GGA-PBEsol gives Pt<sub>5</sub>Pd<sub>3</sub>Si<sub>8</sub> (platinum palladium silicide) in Pm (pressure: 4.5 GPa) a volume of 14.4 Å³/atom.